{"formula": "SiGe2N4", "sg": "P21/m", "case": "(010) face, 7.6 Å film", "xc": "PBEsol", "surface formation energy [J m⁻²]": 2.37}
{"formula": "RbZrFeAs2", "sg": "I-4m2", "case": "(100) face, 6.3 Å film", "xc": "MACE-MPA-0 (machine-learned potential)", "surface formation energy [J m⁻²]": 0.79}
{"formula": "AuIn2", "sg": "Fm-3m", "case": "(110) face, 4.7 Å film", "xc": "PBE", "surface formation energy [J m⁻²]": 0.51}
{"formula": "ordered TiGa0.5Al0.5", "sg": "Pmmm", "case": "(110) face, 9.3 Å film", "xc": "PBEsol", "remark": "doubtful: it includes the strain energy of another functional's geometry", "surface formation energy [J m⁻²]": 1.84}
{"formula": "W2MoSi6", "sg": "Fmmm", "case": "(100) face, 4.6 Å film", "xc": "PBE", "surface formation energy [J m⁻²]": 2.20}
{"formula": "IrCu5Al4", "sg": "C2/m", "case": "(010) face, 4.0 Å film", "xc": "PBEsol", "surface formation energy [J m⁻²]": 1.58}
{"formula": "MgCdZn3Se5", "sg": "Imm2", "case": "(100) surface, 4.1 Å film", "xc": "BLYP", "remark": "doubtful: it includes the strain energy of another functional's geometry", "surface formation energy [J m⁻²]": 0.23}
{"formula": "NiCuAl2", "sg": "P4/mmm", "case": "(110) face, 8.3 Å film", "xc": "PBEsol", "remark": "doubtful: it includes the strain energy of another functional's geometry", "surface formation energy [J m⁻²]": 1.54}
{"formula": "HfO2 (hafnium oxide)", "sg": "Pca21", "case": "(100) face, 5.3 Å film", "xc": "PW91", "remark": "doubtful: it includes the strain energy of another functional's geometry", "surface formation energy [J m⁻²]": 1.25}
{"formula": "TaN (tantalum nitride)", "sg": "P-62m", "case": "(10-10) face, 7.5 Å film", "xc": "AM05", "remark": "doubtful: it includes the strain energy of another functional's geometry", "surface formation energy [J m⁻²]": 3.11}
{"formula": "CoNiAs2", "sg": "P-3m1", "case": "(11-20) face, 5.4 Å film", "xc": "PBE", "surface formation energy [J m⁻²]": 1.14}
{"formula": "ferroelectric LiNbO3", "sg": "R3c", "case": "(11-20) surface, 5.1 Å film", "xc": "LDA", "remark": "doubtful: it includes the strain energy of another functional's geometry", "surface formation energy [J m⁻²]": 1.33}